Calculated properties

formula; space group; case; method; electron affinity [eV]
monoclinic Cs₂Cd₂OSe₂; C2/m, monoclinic; (010) facet, 8.7 Å film; EV93; 2.20
tetragonal LaAgOSe; P4/nmm, tetragonal; (100) facet, 10.2 Å film; HISS+SOC; 2.40
rhombohedral Cu₂SnCl₆; R-3, rhombohedral; atomically thin sheet, 1 layer; vdW-DF-cx; 5.24
rhombohedral CaZnSbH; R-3m, rhombohedral; (11-20) facet, 10.8 Å film; HSE06; 3.03